Relaxed structures from a DFT study of atomic H adsorbed on Si-terminated CoSi2(111) precovered with 6.1 Si per nm²

They can include metastable forms and reference structures, such as a clean host or a free molecule. Learned potentials proposed many of the starting structures, and made any amorphous part.

A slab (Co48HSi105), relaxed in rev-vdW-DF2 with the first 72 atoms held:
154
Lattice="13.1029 0 0 -6.5515 11.3475 0 0 0 27.5" pbc="T T F"
Si 4.368 0 6
Si 10.919 0 6
Si 1.092 1.891 6
Si 7.643 1.891 6
Si -2.184 3.783 6
Si 4.368 3.783 6
Si 1.092 5.674 6
Si 7.643 5.674 6
Si -2.184 7.565 6
Si 4.368 7.565 6
Si -5.46 9.456 6
Si 1.092 9.456 6
Co 2.184 0 6.772
Co 8.735 0 6.772
Co -1.092 1.891 6.772
Co 5.46 1.891 6.772
Co 2.184 3.783 6.772
Co 8.735 3.783 6.772
Co -1.092 5.674 6.772
Co 5.459 5.674 6.772
Co -4.368 7.565 6.772
Co 2.184 7.565 6.772
Co -1.092 9.456 6.772
Co 5.459 9.456 6.772
Si 0 0 7.544
Si 6.551 0 7.544
Si 3.276 1.891 7.544
Si 9.827 1.891 7.544
Si 0 3.783 7.544
Si 6.551 3.783 7.544
Si -3.276 5.674 7.544
Si 3.276 5.674 7.544
Si 0 7.565 7.544
Si 6.551 7.565 7.544
Si -3.276 9.456 7.544
Si 3.276 9.456 7.544
Si 2.184 0 9.088
Si 8.735 0 9.088
Si -1.092 1.891 9.088
Si 5.46 1.891 9.088
Si 2.184 3.783 9.088
Si 8.735 3.783 9.088
Si -1.092 5.674 9.088
Si 5.459 5.674 9.088
Si -4.368 7.565 9.088
Si 2.184 7.565 9.088
Si -1.092 9.456 9.088
Si 5.459 9.456 9.088
Co 0 0 9.861
Co 6.551 0 9.861
Co 3.276 1.891 9.861
Co 9.827 1.891 9.861
Co 0 3.783 9.861
Co 6.551 3.783 9.861
Co -3.276 5.674 9.861
Co 3.276 5.674 9.861
Co 0 7.565 9.861
Co 6.551 7.565 9.861
Co -3.276 9.456 9.861
Co 3.276 9.456 9.861
Si 4.368 0 10.633
Si 10.919 0 10.633
Si 1.092 1.891 10.633
Si 7.643 1.891 10.633
Si -2.184 3.783 10.633
Si 4.368 3.783 10.633
Si 1.092 5.674 10.633
Si 7.643 5.674 10.633
Si -2.184 7.565 10.633
Si 4.368 7.565 10.633
Si -5.46 9.456 10.633
Si 1.092 9.456 10.633
Si 0.004 0.005 12.177
Si 3.3 1.876 12.194
Si 9.827 1.89 12.161
Si 0.019 3.779 12.174
Si 6.541 3.793 12.173
Si -3.27 5.702 12.171
Si 3.278 5.687 12.192
Si 0.009 7.561 12.17
Si 6.542 7.578 12.182
Si -3.277 9.461 12.178
Si 3.254 9.451 12.18
Si -0.006 11.344 12.175
Co 1.127 1.881 12.943
Co 7.63 1.898 12.922
Co -2.175 3.8 12.912
Co 4.361 3.795 12.945
Co 1.096 5.678 12.947
Co 7.63 5.681 12.931
Co -5.47 9.474 12.944
Co 4.372 11.326 12.935
Co -2.149 7.596 12.979
Co 4.364 7.578 12.966
Co 1.061 9.449 12.971
Co -2.172 11.326 12.99
Si -1.085 1.889 13.626
Si 8.739 0.009 13.667
Si 5.456 1.906 13.714
Si 2.177 3.777 13.737
Si 8.75 3.798 13.665
Si -1.084 5.674 13.722
Si 5.459 5.679 13.746
Si -4.369 7.571 13.662
Si 2.182 7.571 13.729
Si -1.084 9.474 13.828
Si 5.463 9.453 13.758
Si -4.366 11.334 13.761
Si 7.636 1.984 15.206
Si -2.139 3.795 15.211
Si 1.102 5.673 15.243
Si 7.616 5.661 15.247
Si 4.363 0.01 15.298
Si 1.091 1.848 15.267
Si 4.315 3.816 15.255
Si -2.129 7.6 15.271
Si 4.383 7.552 15.279
Si 7.638 9.411 15.253
Si 1.095 9.495 15.273
Si 4.368 11.298 15.257
Co 8.715 0.066 15.949
Co 11.993 1.882 15.875
Co -4.314 7.526 15.931
Co 5.445 1.962 16.011
Co 8.797 3.808 15.968
Co 2.188 7.596 16.034
Co 2.119 3.779 16.067
Co -1.071 5.649 16.07
Co 5.465 5.661 16.077
Co 5.479 9.431 16.097
Co -4.371 11.3 16.094
Co -1.079 9.499 16.366
Si 6.581 0.151 16.622
Si 3.263 1.895 16.681
Si 9.869 1.9 16.671
Si 3.263 5.67 16.689
Si 0.066 7.523 16.733
Si 13.072 0.007 16.834
Si 9.826 5.67 16.79
Si 6.58 7.539 16.8
Si 3.29 9.48 16.825
Si -0.026 3.708 16.882
Si 6.562 3.791 16.864
Si -3.341 9.423 16.861
Si -1.044 1.806 18.215
Si 8.715 7.58 18.227
Si 8.609 3.715 18.267
Si -1.266 5.916 18.342
Si 2.135 11.051 18.26
Si -1.522 8.432 18.452
Si -0.209 10.355 18.725
Si 9.767 1.706 19.138
Si 9.624 5.63 19.399
H 5.558 0.044 19.487

A slab (Co48HSi105), relaxed in rev-vdW-DF2 with the first 72 atoms held:
154
Lattice="13.1029 0 0 -6.5515 11.3475 0 0 0 27.5" pbc="T T F"
Si 4.368 0 6
Si 10.919 0 6
Si 1.092 1.891 6
Si 7.643 1.891 6
Si -2.184 3.783 6
Si 4.368 3.783 6
Si 1.092 5.674 6
Si 7.643 5.674 6
Si -2.184 7.565 6
Si 4.368 7.565 6
Si -5.46 9.456 6
Si 1.092 9.456 6
Co 2.184 0 6.772
Co 8.735 0 6.772
Co -1.092 1.891 6.772
Co 5.46 1.891 6.772
Co 2.184 3.783 6.772
Co 8.735 3.783 6.772
Co -1.092 5.674 6.772
Co 5.459 5.674 6.772
Co -4.368 7.565 6.772
Co 2.184 7.565 6.772
Co -1.092 9.456 6.772
Co 5.459 9.456 6.772
Si 0 0 7.544
Si 6.551 0 7.544
Si 3.276 1.891 7.544
Si 9.827 1.891 7.544
Si 0 3.783 7.544
Si 6.551 3.783 7.544
Si -3.276 5.674 7.544
Si 3.276 5.674 7.544
Si 0 7.565 7.544
Si 6.551 7.565 7.544
Si -3.276 9.456 7.544
Si 3.276 9.456 7.544
Si 2.184 0 9.088
Si 8.735 0 9.088
Si -1.092 1.891 9.088
Si 5.46 1.891 9.088
Si 2.184 3.783 9.088
Si 8.735 3.783 9.088
Si -1.092 5.674 9.088
Si 5.459 5.674 9.088
Si -4.368 7.565 9.088
Si 2.184 7.565 9.088
Si -1.092 9.456 9.088
Si 5.459 9.456 9.088
Co 0 0 9.861
Co 6.551 0 9.861
Co 3.276 1.891 9.861
Co 9.827 1.891 9.861
Co 0 3.783 9.861
Co 6.551 3.783 9.861
Co -3.276 5.674 9.861
Co 3.276 5.674 9.861
Co 0 7.565 9.861
Co 6.551 7.565 9.861
Co -3.276 9.456 9.861
Co 3.276 9.456 9.861
Si 4.368 0 10.633
Si 10.919 0 10.633
Si 1.092 1.891 10.633
Si 7.643 1.891 10.633
Si -2.184 3.783 10.633
Si 4.368 3.783 10.633
Si 1.092 5.674 10.633
Si 7.643 5.674 10.633
Si -2.184 7.565 10.633
Si 4.368 7.565 10.633
Si -5.46 9.456 10.633
Si 1.092 9.456 10.633
Si 6.554 0.004 12.17
Si 3.304 1.872 12.189
Si 9.825 1.891 12.171
Si 0.024 3.783 12.167
Si 6.555 3.784 12.177
Si -3.277 5.717 12.177
Si 3.278 5.677 12.182
Si 0.012 7.59 12.176
Si 6.539 7.582 12.184
Si -3.275 9.462 12.177
Si 3.243 9.454 12.178
Si 6.536 11.342 12.18
Co 1.124 1.879 12.924
Co -2.175 3.817 12.889
Co 4.368 3.786 12.942
Co 1.1 5.678 12.93
Co 7.634 5.699 12.933
Co 4.353 7.573 12.943
Co -5.462 9.466 12.945
Co 7.648 1.883 12.958
Co -2.164 7.598 12.973
Co 1.073 9.486 13.011
Co -2.164 11.321 12.984
Co 4.333 11.327 12.955
Si -1.085 1.891 13.605
Si 5.46 1.898 13.711
Si 2.183 3.774 13.726
Si 8.748 3.807 13.664
Si -1.067 5.69 13.707
Si 5.456 5.675 13.725
Si -4.37 7.578 13.728
Si 2.172 7.575 13.716
Si 5.451 9.452 13.724
Si -4.363 11.337 13.736
Si 8.723 0.017 13.807
Si -1.08 9.466 13.825
Si -2.113 3.803 15.146
Si 1.092 1.872 15.239
Si 7.617 1.964 15.246
Si 4.323 3.806 15.246
Si 1.115 5.653 15.222
Si 7.605 5.665 15.237
Si 4.372 7.538 15.242
Si -2.157 7.576 15.244
Si 7.613 9.443 15.246
Si 4.374 0.004 15.287
Si 1.102 9.514 15.323
Si 4.337 11.3 15.263
Co 12.005 1.889 15.853
Co 5.442 1.95 16.007
Co 8.806 3.84 15.97
Co 2.187 7.575 16.007
Co 5.451 9.445 16.046
Co 2.147 3.773 16.065
Co -1.04 5.607 16.079
Co 5.458 5.654 16.058
Co 8.715 7.57 16.074
Co -4.385 11.336 16.062
Co 8.676 0.085 16.256
Co -1.098 9.408 16.329
Si 9.902 1.967 16.471
Si -3.24 5.701 16.579
Si 3.26 1.89 16.678
Si 3.264 5.672 16.692
Si 0.087 7.491 16.697
Si 6.516 7.558 16.693
Si -3.349 9.493 16.719
Si 6.463 0.118 16.779
Si -0.007 3.677 16.836
Si 6.556 3.791 16.844
Si 3.322 9.387 16.818
Si 6.519 11.346 16.802
Si 11.997 1.734 18.225
Si 8.535 3.498 18.266
Si -1.356 5.881 18.335
Si -3.936 7.424 18.344
Si -1.633 8.378 18.384
Si 1.976 10.449 18.446
Si 9.497 1.25 18.662
Si -0.434 10.348 18.825
Si 9.644 5.295 19.373
H 9.68 5.289 20.874

A slab (Co48HSi105), relaxed in rev-vdW-DF2 with the first 72 atoms held:
154
Lattice="13.1029 0 0 -6.5515 11.3475 0 0 0 27.5" pbc="T T F"
Si 4.368 0 6
Si 10.919 0 6
Si 1.092 1.891 6
Si 7.643 1.891 6
Si -2.184 3.783 6
Si 4.368 3.783 6
Si 1.092 5.674 6
Si 7.643 5.674 6
Si -2.184 7.565 6
Si 4.368 7.565 6
Si -5.46 9.456 6
Si 1.092 9.456 6
Co 2.184 0 6.772
Co 8.735 0 6.772
Co -1.092 1.891 6.772
Co 5.46 1.891 6.772
Co 2.184 3.783 6.772
Co 8.735 3.783 6.772
Co -1.092 5.674 6.772
Co 5.459 5.674 6.772
Co -4.368 7.565 6.772
Co 2.184 7.565 6.772
Co -1.092 9.456 6.772
Co 5.459 9.456 6.772
Si 0 0 7.544
Si 6.551 0 7.544
Si 3.276 1.891 7.544
Si 9.827 1.891 7.544
Si 0 3.783 7.544
Si 6.551 3.783 7.544
Si -3.276 5.674 7.544
Si 3.276 5.674 7.544
Si 0 7.565 7.544
Si 6.551 7.565 7.544
Si -3.276 9.456 7.544
Si 3.276 9.456 7.544
Si 2.184 0 9.088
Si 8.735 0 9.088
Si -1.092 1.891 9.088
Si 5.46 1.891 9.088
Si 2.184 3.783 9.088
Si 8.735 3.783 9.088
Si -1.092 5.674 9.088
Si 5.459 5.674 9.088
Si -4.368 7.565 9.088
Si 2.184 7.565 9.088
Si -1.092 9.456 9.088
Si 5.459 9.456 9.088
Co 0 0 9.861
Co 6.551 0 9.861
Co 3.276 1.891 9.861
Co 9.827 1.891 9.861
Co 0 3.783 9.861
Co 6.551 3.783 9.861
Co -3.276 5.674 9.861
Co 3.276 5.674 9.861
Co 0 7.565 9.861
Co 6.551 7.565 9.861
Co -3.276 9.456 9.861
Co 3.276 9.456 9.861
Si 4.368 0 10.633
Si 10.919 0 10.633
Si 1.092 1.891 10.633
Si 7.643 1.891 10.633
Si -2.184 3.783 10.633
Si 4.368 3.783 10.633
Si 1.092 5.674 10.633
Si 7.643 5.674 10.633
Si -2.184 7.565 10.633
Si 4.368 7.565 10.633
Si -5.46 9.456 10.633
Si 1.092 9.456 10.633
Si 0.005 0.011 12.172
Si 6.547 0.001 12.175
Si 3.303 1.885 12.194
Si 9.832 1.906 12.165
Si 0.017 3.792 12.172
Si 6.545 3.791 12.176
Si -3.272 5.699 12.17
Si 3.278 5.685 12.195
Si 0.002 7.554 12.167
Si 6.546 7.578 12.179
Si 3.257 9.448 12.176
Si -3.275 9.459 12.184
Co 1.124 1.898 12.928
Co 7.632 1.895 12.931
Co -2.162 3.824 12.941
Co 7.633 5.682 12.93
Co 1.057 9.444 12.944
Co 7.625 9.476 12.949
Co 4.368 11.327 12.93
Co 4.368 3.792 12.956
Co 1.091 5.68 12.956
Co -2.152 7.579 12.98
Co 4.373 7.575 12.965
Co -2.169 11.336 12.981
Si -1.084 1.893 13.612
Si 2.181 0.001 13.724
Si 8.735 0.004 13.662
Si 5.464 1.904 13.738
Si 2.183 3.788 13.742
Si 8.75 3.794 13.669
Si -4.371 7.571 13.659
Si 2.185 7.573 13.712
Si -1.071 5.694 13.782
Si 5.466 5.675 13.751
Si -1.093 9.467 13.807
Si 5.454 9.455 13.762
Si 1.071 1.899 15.246
Si 7.633 1.951 15.225
Si -2.115 3.843 15.246
Si 7.637 5.65 15.238
Si 1.067 9.483 15.222
Si 4.367 11.311 15.236
Si 4.371 0.016 15.286
Si 4.343 3.802 15.267
Si 1.112 5.693 15.259
Si -2.122 7.588 15.28
Si 4.415 7.552 15.269
Si 7.595 9.428 15.255
Co 8.721 0.032 15.945
Co 11.97 1.897 15.852
Co -4.334 7.548 15.928
Co 2.153 0.002 16.033
Co 8.814 3.787 15.965
Co 2.237 7.598 16.004
Co 5.454 1.929 16.057
Co 2.142 3.792 16.071
Co 5.496 5.657 16.09
Co -1.027 5.707 16.21
Co 5.473 9.457 16.171
Co -1.086 9.467 16.282
Si 3.257 1.896 16.679
Si 9.866 1.871 16.71
Si 3.29 5.677 16.675
Si 9.807 5.669 16.749
Si -3.36 9.482 16.669
Si -0.008 0.058 16.812
Si 6.569 0.116 16.77
Si 6.596 7.535 16.792
Si 0.16 7.6 16.837
Si 3.249 9.465 16.789
Si -0.024 3.696 16.863
Si 6.577 3.772 16.874
H 4.784 9.513 17.601
Si -1.031 1.817 18.205
Si 8.687 7.532 18.24
Si 2.136 11.081 18.23
Si 8.617 3.642 18.261
Si -1.506 6.226 18.371
Si 0.073 9.59 18.428
Si -2.048 8.647 18.541
Si 9.784 1.683 19.229
Si 9.54 5.551 19.426

A slab (Co48HSi105), relaxed in rev-vdW-DF2 with the first 72 atoms held:
154
Lattice="13.1029 0 0 -6.5515 11.3475 0 0 0 27.5" pbc="T T F"
Si 4.368 0 6
Si 10.919 0 6
Si 1.092 1.891 6
Si 7.643 1.891 6
Si -2.184 3.783 6
Si 4.368 3.783 6
Si 1.092 5.674 6
Si 7.643 5.674 6
Si -2.184 7.565 6
Si 4.368 7.565 6
Si -5.46 9.456 6
Si 1.092 9.456 6
Co 2.184 0 6.772
Co 8.735 0 6.772
Co -1.092 1.891 6.772
Co 5.46 1.891 6.772
Co 2.184 3.783 6.772
Co 8.735 3.783 6.772
Co -1.092 5.674 6.772
Co 5.459 5.674 6.772
Co -4.368 7.565 6.772
Co 2.184 7.565 6.772
Co -1.092 9.456 6.772
Co 5.459 9.456 6.772
Si 0 0 7.544
Si 6.551 0 7.544
Si 3.276 1.891 7.544
Si 9.827 1.891 7.544
Si 0 3.783 7.544
Si 6.551 3.783 7.544
Si -3.276 5.674 7.544
Si 3.276 5.674 7.544
Si 0 7.565 7.544
Si 6.551 7.565 7.544
Si -3.276 9.456 7.544
Si 3.276 9.456 7.544
Si 2.184 0 9.088
Si 8.735 0 9.088
Si -1.092 1.891 9.088
Si 5.46 1.891 9.088
Si 2.184 3.783 9.088
Si 8.735 3.783 9.088
Si -1.092 5.674 9.088
Si 5.459 5.674 9.088
Si -4.368 7.565 9.088
Si 2.184 7.565 9.088
Si -1.092 9.456 9.088
Si 5.459 9.456 9.088
Co 0 0 9.861
Co 6.551 0 9.861
Co 3.276 1.891 9.861
Co 9.827 1.891 9.861
Co 0 3.783 9.861
Co 6.551 3.783 9.861
Co -3.276 5.674 9.861
Co 3.276 5.674 9.861
Co 0 7.565 9.861
Co 6.551 7.565 9.861
Co -3.276 9.456 9.861
Co 3.276 9.456 9.861
Si 4.368 0 10.633
Si 10.919 0 10.633
Si 1.092 1.891 10.633
Si 7.643 1.891 10.633
Si -2.184 3.783 10.633
Si 4.368 3.783 10.633
Si 1.092 5.674 10.633
Si 7.643 5.674 10.633
Si -2.184 7.565 10.633
Si 4.368 7.565 10.633
Si -5.46 9.456 10.633
Si 1.092 9.456 10.633
Si -0.001 0.009 12.175
Si 6.546 0 12.175
Si 3.29 1.878 12.197
Si 9.838 1.908 12.171
Si 0.016 3.78 12.182
Si 6.547 3.794 12.172
Si -3.266 5.694 12.171
Si 3.275 5.675 12.191
Si 0.005 7.56 12.167
Si 6.548 7.572 12.179
Si -3.27 9.456 12.181
Si 3.269 9.458 12.182
Co 10.924 0 12.947
Co 1.105 1.886 12.942
Co 7.631 1.898 12.925
Co -2.156 3.815 12.946
Co 4.369 3.784 12.945
Co 1.088 5.675 12.945
Co 7.641 5.679 12.932
Co 4.368 7.566 12.949
Co 1.065 9.448 12.947
Co 7.633 9.469 12.93
Co -2.151 7.581 12.972
Co -2.173 11.332 12.983
Si 8.737 0.011 13.661
Si -1.09 1.893 13.705
Si 5.462 1.897 13.732
Si 2.183 3.776 13.724
Si 8.749 3.79 13.673
Si 5.468 5.67 13.742
Si -4.364 7.57 13.666
Si 2.186 7.571 13.7
Si 5.452 9.456 13.728
Si -4.374 11.338 13.732
Si -1.075 5.697 13.771
Si -1.087 9.466 13.806
Si 7.625 1.957 15.221
Si -2.142 3.834 15.236
Si 1.119 5.689 15.24
Si 7.635 5.653 15.24
Si 7.618 9.419 15.227
Si 1.097 9.475 15.232
Si 4.356 0.008 15.29
Si 1.072 1.873 15.259
Si 4.362 3.791 15.251
Si 4.418 7.534 15.253
Si -2.142 7.594 15.267
Si 4.386 11.341 15.267
Co 8.707 0.051 15.937
Co -4.348 7.549 15.946
Co -1.11 1.957 16.024
Co 2.18 3.787 16.038
Co 8.804 3.792 15.974
Co 2.237 7.575 15.99
Co 5.473 9.435 16.048
Co 5.448 1.917 16.052
Co 5.502 5.639 16.082
Co -4.418 11.336 16.051
Co -1.04 5.723 16.184
Co -1.089 9.452 16.269
Si 3.25 1.886 16.686
Si 9.824 1.888 16.727
Si 0.034 3.775 16.682
Si 3.299 5.67 16.674
Si 9.805 5.674 16.748
Si -3.363 9.48 16.682
Si 6.554 0.1 16.751
Si 0.174 7.597 16.836
Si 6.553 7.553 16.784
Si 3.31 9.459 16.77
Si 6.569 3.757 16.881
Si 6.51 11.322 16.864
Si 8.685 7.512 18.244
Si 2.127 10.998 18.199
Si 11.888 1.508 18.305
Si 8.598 3.591 18.276
Si -1.493 6.213 18.367
Si 0.071 9.583 18.404
Si -2.042 8.625 18.543
H -0.406 2.426 19.19
Si 9.638 1.546 19.29
Si 9.559 5.514 19.418

A slab (Co48Si105), relaxed in rev-vdW-DF2 with the first 72 atoms held:
153
Lattice="13.1029 0 0 -6.5515 11.3475 0 0 0 27.5" pbc="T T F"
Si 4.368 0 6
Si 10.919 0 6
Si 1.092 1.891 6
Si 7.643 1.891 6
Si -2.184 3.783 6
Si 4.368 3.783 6
Si 1.092 5.674 6
Si 7.643 5.674 6
Si -2.184 7.565 6
Si 4.368 7.565 6
Si -5.46 9.456 6
Si 1.092 9.456 6
Co 2.184 0 6.772
Co 8.735 0 6.772
Co -1.092 1.891 6.772
Co 5.46 1.891 6.772
Co 2.184 3.783 6.772
Co 8.735 3.783 6.772
Co -1.092 5.674 6.772
Co 5.459 5.674 6.772
Co -4.368 7.565 6.772
Co 2.184 7.565 6.772
Co -1.092 9.456 6.772
Co 5.459 9.456 6.772
Si 0 0 7.544
Si 6.551 0 7.544
Si 3.276 1.891 7.544
Si 9.827 1.891 7.544
Si 0 3.783 7.544
Si 6.551 3.783 7.544
Si -3.276 5.674 7.544
Si 3.276 5.674 7.544
Si 0 7.565 7.544
Si 6.551 7.565 7.544
Si -3.276 9.456 7.544
Si 3.276 9.456 7.544
Si 2.184 0 9.088
Si 8.735 0 9.088
Si -1.092 1.891 9.088
Si 5.46 1.891 9.088
Si 2.184 3.783 9.088
Si 8.735 3.783 9.088
Si -1.092 5.674 9.088
Si 5.459 5.674 9.088
Si -4.368 7.565 9.088
Si 2.184 7.565 9.088
Si -1.092 9.456 9.088
Si 5.459 9.456 9.088
Co 0 0 9.861
Co 6.551 0 9.861
Co 3.276 1.891 9.861
Co 9.827 1.891 9.861
Co 0 3.783 9.861
Co 6.551 3.783 9.861
Co -3.276 5.674 9.861
Co 3.276 5.674 9.861
Co 0 7.565 9.861
Co 6.551 7.565 9.861
Co -3.276 9.456 9.861
Co 3.276 9.456 9.861
Si 4.368 0 10.633
Si 10.919 0 10.633
Si 1.092 1.891 10.633
Si 7.643 1.891 10.633
Si -2.184 3.783 10.633
Si 4.368 3.783 10.633
Si 1.092 5.674 10.633
Si 7.643 5.674 10.633
Si -2.184 7.565 10.633
Si 4.368 7.565 10.633
Si -5.46 9.456 10.633
Si 1.092 9.456 10.633
Si 3.304 1.873 12.189
Si 9.826 1.887 12.17
Si 0.027 3.781 12.168
Si 6.554 3.785 12.176
Si -3.275 5.713 12.169
Si 3.281 5.679 12.184
Si 0.012 7.587 12.178
Si 6.541 7.581 12.183
Si -3.275 9.46 12.179
Si 3.247 9.454 12.179
Si 0.001 11.346 12.172
Si 6.539 11.342 12.181
Co 1.127 1.878 12.926
Co -2.171 3.811 12.888
Co 4.368 3.788 12.945
Co 1.102 5.677 12.929
Co 7.633 5.697 12.936
Co 4.355 7.574 12.946
Co -5.461 9.464 12.945
Co 7.644 1.879 12.95
Co -2.162 7.597 12.976
Co 1.076 9.483 13.005
Co -2.164 11.321 12.983
Co 4.338 11.325 12.957
Si -1.083 1.893 13.608
Si 8.75 3.806 13.643
Si 5.459 1.899 13.709
Si 2.181 3.775 13.728
Si -1.072 5.688 13.7
Si 5.459 5.677 13.729
Si -4.366 7.571 13.724
Si 2.173 7.574 13.719
Si 5.456 9.451 13.728
Si -4.361 11.334 13.738
Si 8.726 0.016 13.799
Si -1.079 9.464 13.831
Si 1.097 1.869 15.242
Si 7.612 1.958 15.239
Si -2.115 3.812 15.153
Si 4.319 3.81 15.249
Si 1.107 5.66 15.22
Si 7.619 5.668 15.248
Si 4.373 7.544 15.246
Si 7.627 9.433 15.246
Si 4.378 0.009 15.286
Si -2.16 7.564 15.259
Si 1.107 9.515 15.316
Si 4.347 11.297 15.264
Co -1.09 1.891 15.856
Co 8.803 3.823 15.928
Co 5.439 1.957 16.007
Co 2.186 7.579 16.012
Co 2.138 3.78 16.068
Co -1.061 5.626 16.052
Co 5.456 5.66 16.057
Co 8.739 7.556 16.061
Co 5.465 9.444 16.054
Co -4.379 11.33 16.064
Co 8.68 0.083 16.237
Co -1.084 9.426 16.314
Si 9.902 1.961 16.452
Si 3.257 1.894 16.678
Si -3.259 5.651 16.745
Si 3.262 5.676 16.693
Si 0.077 7.495 16.699
Si 6.525 7.552 16.7
Si -3.333 9.483 16.72
Si 13.078 0.003 16.808
Si 6.471 0.13 16.775
Si -0.015 3.688 16.847
Si 6.557 3.798 16.836
Si 3.326 9.395 16.818
Si 11.99 1.74 18.22
Si 8.559 3.577 18.235
Si -1.261 5.86 18.329
Si -3.979 7.488 18.337
Si -1.621 8.395 18.375
Si 1.994 10.491 18.442
Si 9.501 1.306 18.666
Si -0.414 10.357 18.818
Si 9.689 5.385 19.447
